DFT results

| compound | case | theory | remark | result |
|---|---|---|---|---|
| amorphous phase of In-Ga-Zn-O with 2:1:2 cation stoichiometry | O atom (neighbours Ga at 1.84 Å (which has 3 O), In at 2.17 Å (6 O), Zn at 2.19 Å (5 O), In at 2.34 Å (6 O); 3.02 Å from the defect) at an O vacancy (charge +1; the missing O was bonded to 2 Ga and 1 Zn; nearest metals Ga at 1.7 Å, Zn at 2.0 Å, Ga at 2.3 Å, Zn at 3.0 Å and In at 3.1 Å) | r²SCAN | a learned potential made the glass; it may ionize in a larger cell; this form is never the stable one in HSE06 | s-orbital spin population in the atom's PAW sphere 0.006 electrons; α minus β p-electron population in the atom's PAW sphere 0.052 electrons |
| amorphous phase of In-Ga-Zn-O with 2:3:1 cation stoichiometry | Zn atom (neighbours O at 1.93, 1.93, 2.03 and 2.10 Å; nearest metal Ga at 2.74 Å; 2.23 Å from the defect) at an O vacancy (charge +1; the missing O was bonded to 2 In, 1 Ga and 1 Zn; nearest metals In at 1.9 Å, Zn at 2.2 Å, In at 2.4 Å, Ga at 2.6 Å and Ga at 3.7 Å) | HSE06 on r2SCAN geometries | a learned potential made the glass; it may ionize in a larger cell; this form is never the stable one in HSE06 | s-orbital spin population in the atom's PAW sphere 0.006 electrons; α minus β p-electron population in the atom's PAW sphere 0.005 electrons; d-projected spin population within the atomic PAW sphere 0.007 electrons |
| amorphous Ga-Zn-O with Ga:Zn = 5:1 | Ga atom (neighbours O at 1.89, 1.93, 1.94, 1.99 and 2.06 Å; nearest metal Zn at 2.69 Å; 3.8 Å from the defect) at an O vacancy (charge +1; the missing O was bonded to 3 Ga; nearest metals Ga at 1.6 Å, Ga at 1.7 Å, Ga at 2.6 Å, Ga at 3.3 Å and Ga at 3.4 Å) | LAK on r2SCAN geometries | a learned potential made the glass; the structure isn't a minimum in HSE06; this form is never the stable one in HSE06 | s-orbital spin population in the atom's PAW sphere -0.001 electrons; α minus β p-electron population in the atom's PAW sphere -0.001 electrons; d-projected spin population within the atomic PAW sphere 0.000 electrons |
| amorphous phase of In-Ga-Zn-O with 2:1:1 cation stoichiometry | Zn atom (neighbours O at 1.87, 1.88 and 1.99 Å; nearest metal Ga at 2.98 Å; 1.96 Å from the defect) at an O vacancy (charge +1; the missing O was bonded to 1 Ga and 2 Zn; nearest metals Ga at 1.8 Å, Zn at 2.0 Å, Zn at 2.8 Å, Zn at 3.0 Å and Zn at 3.3 Å) | HSE06 on r2SCAN geometries | a learned potential made the glass; this form is never the stable one in HSE06 | s-orbital spin population in the atom's PAW sphere 0.007 electrons; α minus β p-electron population in the atom's PAW sphere 0.025 electrons; d-projected spin population within the atomic PAW sphere 0.018 electrons |
| amorphous phase of In-Ga-Zn-O with 1:4:1 cation stoichiometry | O atom (neighbours Ga at 1.87 Å (which has 4 O), Zn at 2.18 Å (4 O), Ga at 2.23 Å (4 O), In at 2.25 Å (6 O); 2.93 Å from the defect) at an O vacancy (charge +1; the missing O was bonded to 1 Ga and 2 Zn; nearest metals Zn at 1.6 Å, Ga at 2.0 Å, Zn at 2.2 Å, Ga at 3.2 Å and In at 3.6 Å) | LAK on r2SCAN geometries | a learned potential made the glass; this form is never the stable one in HSE06 | s-orbital spin population in the atom's PAW sphere 0.004 electrons; α minus β p-electron population in the atom's PAW sphere 0.057 electrons |
| amorphous In-Zn-O with In:Zn = 2:1 | In atom (neighbours O at 2.08, 2.13, 2.13, 2.18, 2.25 and 2.49 Å; nearest metal Zn at 3.09 Å; 5.25 Å from the defect) at an O vacancy (charge +1; the missing O was bonded to 1 In and 2 Zn; nearest metals Zn at 1.8 Å, In at 2.1 Å, Zn at 2.5 Å, In at 3.5 Å and In at 3.5 Å) | LAK on r2SCAN geometries | a learned potential made the glass; this form is never the stable one in HSE06 | s-orbital spin population in the atom's PAW sphere 0.001 electrons; α minus β p-electron population in the atom's PAW sphere 0.001 electrons; d-projected spin population within the atomic PAW sphere 0.000 electrons |
| amorphous In-Zn oxide (In:Zn = 1:2) | O atom (neighbours Zn at 2.00 Å (which has 4 O), Zn at 2.03 Å (5 O), Zn at 2.04 Å (4 O), In at 2.19 Å (5 O); 2.38 Å from the defect) with the most spin in its sphere at interstitial H (charge 0; as H on metal; nearest metals Zn at 1.7 Å, Zn at 1.8 Å, Zn at 2.5 Å, Zn at 3.1 Å and In at 3.3 Å) | LAK on r2SCAN geometries | a learned potential made the glass; the structure isn't a minimum in HSE06; this form is never the stable one in HSE06 | s-orbital spin population in the atom's PAW sphere 0.004 electrons; α minus β p-electron population in the atom's PAW sphere 0.160 electrons |
| amorphous phase of In-Ga-Zn-O with 1:1:4 cation stoichiometry | Zn atom (neighbours O at 1.93, 1.96 and 2.02 Å; nearest metal Zn at 2.99 Å; 2.16 Å from the defect) at an O vacancy (charge +1; the missing O was bonded to 1 In, 1 Ga and 2 Zn; nearest metals Ga at 1.8 Å, Zn at 2.2 Å, In at 2.5 Å, Zn at 2.6 Å and Zn at 3.2 Å) | LAK on r2SCAN geometries | a learned potential made the glass; this form is never the stable one in HSE06 | s-orbital spin population in the atom's PAW sphere 0.019 electrons; α minus β p-electron population in the atom's PAW sphere 0.020 electrons; d-projected spin population within the atomic PAW sphere 0.007 electrons |
| underdense amorphous InGaZnO4 of density 4.75 g/cm³ | O atom (neighbours Ga at 1.81 Å (which has 3 O), Zn at 1.94 Å (4 O), In at 2.13 Å (5 O); 3.21 Å from the defect) at an O vacancy holding two H (charge +1; as H2; the missing O was bonded to 2 In, 1 Ga and 1 Zn; nearest metals Zn at 2.2 Å, Ga at 2.3 Å, In at 2.6 Å, In at 2.6 Å and Ga at 3.2 Å) | HSE06 on r2SCAN geometries | a learned potential made the glass; this form is never the stable one in HSE06 | s-orbital spin population in the atom's PAW sphere 0.003 electrons; α minus β p-electron population in the atom's PAW sphere 0.039 electrons |
| amorphous phase of In-Ga-Zn-O with 1:2:1 cation stoichiometry | O atom (neighbours Ga at 1.91 Å (which has 4 O), Ga at 1.94 Å (4 O), In at 2.27 Å (6 O), In at 2.32 Å (5 O); 3.5 Å from the defect) at an O vacancy (charge +1; the missing O was bonded to 1 In, 1 Ga and 1 Zn; nearest metals Ga at 1.9 Å, Zn at 2.0 Å, In at 2.6 Å, In at 3.1 Å and Ga at 3.4 Å) | HSE06 on r2SCAN geometries | a learned potential made the glass; this form is never the stable one in HSE06 | s-orbital spin population in the atom's PAW sphere 0.009 electrons; α minus β p-electron population in the atom's PAW sphere 0.051 electrons |
| amorphous In-Ga-Zn oxide (In:Ga:Zn = 1:3:6) | Zn atom (neighbours O at 1.89, 2.06 and 2.07 Å; nearest metal Zn at 2.64 Å; 1.95 Å from the defect) with the most spin in its sphere at an O vacancy (charge +1; the missing O was bonded to 4 Zn; nearest metals Zn at 1.9 Å, Zn at 2.0 Å, Zn at 2.8 Å, Zn at 2.9 Å and Zn at 3.2 Å) | LAK on r2SCAN geometries | a learned potential made the glass; this form is never the stable one in HSE06 | s-orbital spin population in the atom's PAW sphere 0.086 electrons; α minus β p-electron population in the atom's PAW sphere 0.064 electrons; d-projected spin population within the atomic PAW sphere 0.000 electrons |
| amorphous Ga-Zn-O with Ga:Zn = 1:2 | Zn atom (neighbours O at 1.89, 1.92, 2.10, 2.23 and 2.31 Å; nearest metal Ga at 2.78 Å; 6.88 Å from the defect) at an O vacancy holding one H (charge 0; as H on metal; the missing O was bonded to 2 Ga and 1 Zn; nearest metals Zn at 1.6 Å, Ga at 1.8 Å, Zn at 3.0 Å, Ga at 3.0 Å and Zn at 3.4 Å) | HSE06 on r2SCAN geometries | a learned potential made the glass; this form is never the stable one in HSE06 | s-orbital spin population in the atom's PAW sphere -0.002 electrons; α minus β p-electron population in the atom's PAW sphere -0.001 electrons; d-projected spin population within the atomic PAW sphere 0.001 electrons |
| amorphous In-Ga-Zn oxide (In:Ga:Zn = 3:2:1) | In atom (neighbours O at 2.15, 2.19, 2.21 and 2.24 Å; nearest metal Ga at 3.12 Å; 2.0 Å from the defect) with the most spin in its sphere at an O vacancy holding one H (charge 0; as H on metal; the missing O was bonded to 1 In, 1 Ga and 1 Zn; nearest metals Ga at 1.9 Å, In at 2.0 Å, Zn at 2.3 Å, In at 2.8 Å and Ga at 3.0 Å) | LAK on r2SCAN geometries | a learned potential made the glass; it may ionize in a larger cell; this form is never the stable one in HSE06 | s-orbital spin population in the atom's PAW sphere 0.159 electrons; α minus β p-electron population in the atom's PAW sphere 0.082 electrons; d-projected spin population within the atomic PAW sphere 0.000 electrons |
| amorphous In-Ga-O with In:Ga = 1:5 | In atom (neighbours O at 2.08, 2.11, 2.11, 2.11 and 2.35 Å; nearest metal Ga at 3.17 Å; 2.85 Å from the defect) at an O vacancy holding two H (charge +1; as two H on metals; the missing O was bonded to 1 In and 3 Ga; nearest metals Ga at 2.1 Å, Ga at 2.3 Å, In at 2.3 Å, Ga at 2.9 Å and In at 3.6 Å) | HSE06 on r2SCAN geometries | a learned potential made the glass; the structure isn't a minimum in HSE06; this form is never the stable one in HSE06 | s-orbital spin population in the atom's PAW sphere -0.002 electrons; α minus β p-electron population in the atom's PAW sphere -0.002 electrons; d-projected spin population within the atomic PAW sphere -0.001 electrons |
| amorphous In-Zn oxide (In:Zn = 1:3) | In atom (neighbours O at 2.10, 2.13, 2.16, 2.20, 2.21 and 2.30 Å; nearest metal Zn at 2.94 Å; 3.99 Å from the defect) at interstitial H (charge 0; as H on metal; nearest metals Zn at 1.6 Å, Zn at 1.7 Å, Zn at 2.8 Å, In at 2.9 Å and Zn at 3.4 Å) | HSE06 on r2SCAN geometries | a learned potential made the glass; the structure isn't a minimum in HSE06; this form is never the stable one in HSE06 | s-orbital spin population in the atom's PAW sphere -0.002 electrons; α minus β p-electron population in the atom's PAW sphere -0.002 electrons; d-projected spin population within the atomic PAW sphere 0.000 electrons |
| amorphous phase of In-Ga-Zn-O with 1:3:2 cation stoichiometry | Zn atom (neighbours O at 1.90, 1.95 and 2.09 Å; nearest metal Zn at 2.82 Å; 1.38 Å from the defect) at an O vacancy holding one H (charge 0; as H on metal; the missing O was bonded to 1 Ga and 3 Zn; nearest metals Zn at 1.4 Å, Ga at 1.8 Å, Ga at 3.2 Å, Zn at 3.4 Å and Ga at 3.6 Å) | r²SCAN | a learned potential made the glass; this form is never the stable one in HSE06 | s-orbital spin population in the atom's PAW sphere 0.034 electrons; α minus β p-electron population in the atom's PAW sphere 0.035 electrons; d-projected spin population within the atomic PAW sphere 0.009 electrons |
| amorphous Ga-Zn-O with Ga:Zn = 1:1 | O atom (neighbours Ga at 1.84 Å (which has 3 O), Ga at 1.84 Å (4 O), Zn at 1.98 Å (4 O); 2.98 Å from the defect) at an O vacancy (charge +1; the missing O was bonded to 1 Ga and 2 Zn; nearest metals Ga at 1.7 Å, Zn at 2.0 Å, Zn at 2.1 Å, Zn at 2.9 Å and Zn at 3.8 Å) | HSE06 on r2SCAN geometries | a learned potential made the glass; this form is never the stable one in HSE06 | s-orbital spin population in the atom's PAW sphere 0.006 electrons; α minus β p-electron population in the atom's PAW sphere 0.052 electrons |
| amorphous In-Zn-O with In:Zn = 1:1 | Zn atom (neighbours O at 1.96, 2.02 and 2.04 Å; nearest metal Zn at 2.78 Å; 1.72 Å from the defect) with the most spin in its sphere at an O vacancy (charge +1; the missing O was bonded to 1 In and 2 Zn; nearest metals Zn at 1.7 Å, Zn at 1.9 Å, In at 2.4 Å, In at 3.4 Å and Zn at 3.6 Å) | LAK on r2SCAN geometries | a learned potential made the glass; it may ionize in a larger cell; this form is never the stable one in HSE06 | s-orbital spin population in the atom's PAW sphere 0.088 electrons; α minus β p-electron population in the atom's PAW sphere 0.068 electrons; d-projected spin population within the atomic PAW sphere -0.008 electrons |
| amorphous In-Ga-O with In:Ga = 1:1 | In atom (neighbours O at 2.04, 2.05 and 2.11 Å; nearest metal Ga at 3.02 Å; 1.97 Å from the defect) at an O vacancy holding one H (charge 0; as H on metal; the missing O was bonded to 3 Ga; nearest metals Ga at 1.8 Å, In at 2.0 Å, Ga at 2.7 Å, Ga at 3.3 Å and Ga at 3.4 Å) | LAK on r2SCAN geometries | a learned potential made the glass; this form is never the stable one in HSE06 | s-orbital spin population in the atom's PAW sphere 0.025 electrons; α minus β p-electron population in the atom's PAW sphere 0.061 electrons; d-projected spin population within the atomic PAW sphere 0.015 electrons |
| amorphous In-Ga-Zn oxide (In:Ga:Zn = 1:1:2) | O atom (neighbours Zn at 1.98 Å (which has 4 O), Zn at 2.01 Å (4 O), Zn at 2.12 Å (4 O), In at 2.25 Å (5 O); 2.31 Å from the defect) at interstitial H (charge 0; as H on metal; nearest metals Zn at 1.8 Å, Zn at 2.4 Å, Zn at 2.4 Å, Zn at 2.7 Å and Zn at 3.1 Å) | LAK on r2SCAN geometries | a learned potential made the glass; this form is never the stable one in HSE06 | s-orbital spin population in the atom's PAW sphere 0.006 electrons; α minus β p-electron population in the atom's PAW sphere 0.137 electrons |
| amorphous Ga-Zn-O with Ga:Zn = 2:1 | Ga atom (neighbours O at 1.80, 1.81, 1.83 and 1.89 Å; nearest metal Zn at 3.00 Å; 4.66 Å from the defect) at an O vacancy holding one H (charge 0; as H on metal; the missing O was bonded to 3 Ga; nearest metals Ga at 1.6 Å, Ga at 2.1 Å, Ga at 2.1 Å, Zn at 3.4 Å and Ga at 3.5 Å) | HSE06 on r2SCAN geometries | a learned potential made the glass; this form is never the stable one in HSE06 | s-orbital spin population in the atom's PAW sphere 0.003 electrons; α minus β p-electron population in the atom's PAW sphere 0.005 electrons; d-projected spin population within the atomic PAW sphere 0.001 electrons |
| Ga2O3 (amorphous) | O atom (neighbours Ga at 1.85 Å (which has 4 O), Ga at 1.89 Å (4 O), Ga at 1.96 Å (5 O); 3.46 Å from the defect) at an O vacancy holding one H (charge 0; as H on metal; the missing O was bonded to 3 Ga; nearest metals Ga at 1.6 Å, Ga at 2.0 Å, Ga at 2.1 Å, Ga at 3.3 Å and Ga at 3.4 Å) | HSE06 on r2SCAN geometries | a learned potential made the glass; this form is never the stable one in HSE06 | s-orbital spin population in the atom's PAW sphere 0.006 electrons; α minus β p-electron population in the atom's PAW sphere 0.035 electrons |
| amorphous phase of In-Ga-Zn-O with 4:2:3 cation stoichiometry | O atom (neighbours Ga at 1.87 Å (which has 3 O), Zn at 2.07 Å (5 O), In at 2.12 Å (6 O), In at 2.31 Å (6 O); 3.12 Å from the defect) at an O vacancy (charge +1; the missing O was bonded to 1 In, 1 Ga and 1 Zn; nearest metals Ga at 1.9 Å, Zn at 2.3 Å, In at 2.6 Å, Zn at 3.0 Å and In at 3.5 Å) | HSE06 on r2SCAN geometries | a learned potential made the glass; it may ionize in a larger cell; this form is never the stable one in HSE06 | s-orbital spin population in the atom's PAW sphere 0.005 electrons; α minus β p-electron population in the atom's PAW sphere 0.046 electrons |
| amorphous Ga-Zn-O with Ga:Zn = 1:5 | O atom (neighbours Ga at 1.85 Å (which has 4 O), Zn at 1.90 Å (3 O), Zn at 1.98 Å (4 O); 3.45 Å from the defect) at an O vacancy holding one H (charge 0; as H on metal; the missing O was bonded to 4 Zn; nearest metals Zn at 1.9 Å, Zn at 1.9 Å, Zn at 1.9 Å, Zn at 2.7 Å and Zn at 2.9 Å) | HSE06 on r2SCAN geometries | a learned potential made the glass; it may ionize in a larger cell; this form is never the stable one in HSE06 | s-orbital spin population in the atom's PAW sphere 0.007 electrons; α minus β p-electron population in the atom's PAW sphere 0.062 electrons |
| amorphous phase of In-Ga-Zn-O with 2:1:3 cation stoichiometry | O atom (neighbours Zn at 1.89 Å (which has 3 O), Zn at 1.91 Å (4 O), Zn at 2.06 Å (4 O), Zn at 2.21 Å (5 O); 5.06 Å from the defect) at an O vacancy (charge +1; the missing O was bonded to 3 In and 1 Zn; nearest metals In at 2.3 Å, In at 2.4 Å, Zn at 2.5 Å, In at 2.8 Å and Ga at 3.0 Å) | r²SCAN | a learned potential made the glass; this form is never the stable one in HSE06 | s-orbital spin population in the atom's PAW sphere 0.003 electrons; α minus β p-electron population in the atom's PAW sphere 0.063 electrons |
| amorphous In-Ga-O with In:Ga = 1:2 | Ga atom (neighbours O at 1.82, 1.82 and 1.88 Å; nearest metal In at 3.01 Å; 1.71 Å from the defect) with the most spin in its sphere at an O vacancy (charge +1; the missing O was bonded to 2 In and 2 Ga; nearest metals Ga at 1.7 Å, In at 2.0 Å, In at 2.4 Å, Ga at 2.5 Å and Ga at 3.4 Å) | LAK on r2SCAN geometries | a learned potential made the glass; this form is never the stable one in HSE06 | s-orbital spin population in the atom's PAW sphere 0.059 electrons; α minus β p-electron population in the atom's PAW sphere 0.094 electrons; d-projected spin population within the atomic PAW sphere 0.011 electrons |
| amorphous phase of In-Ga-Zn-O with 5:1:6 cation stoichiometry | O atom (neighbours Zn at 2.12 Å (which has 5 O), In at 2.13 Å (4 O), In at 2.15 Å (4 O); 2.11 Å from the defect) at an O vacancy (charge +1; the missing O was bonded to 2 In and 2 Zn; nearest metals Zn at 2.0 Å, In at 2.0 Å, In at 2.1 Å, Zn at 2.2 Å and Zn at 3.1 Å) | LAK on r2SCAN geometries | a learned potential made the glass; it may ionize in a larger cell; this form is never the stable one in HSE06 | s-orbital spin population in the atom's PAW sphere 0.006 electrons; α minus β p-electron population in the atom's PAW sphere 0.070 electrons |
| amorphous phase of In-Ga-Zn-O with 3:1:1 cation stoichiometry | In atom (neighbours O at 2.11, 2.15, 2.18 and 2.19 Å; nearest metal Zn at 2.96 Å; 2.11 Å from the defect) at an O vacancy holding one H (charge 0; as H on metal; the missing O was bonded to 3 In; nearest metals In at 1.9 Å, In at 2.1 Å, In at 2.5 Å, Zn at 2.6 Å and In at 3.6 Å) | r²SCAN | a learned potential made the glass; this form is never the stable one in HSE06 | s-orbital spin population in the atom's PAW sphere 0.056 electrons; α minus β p-electron population in the atom's PAW sphere 0.064 electrons; d-projected spin population within the atomic PAW sphere 0.008 electrons |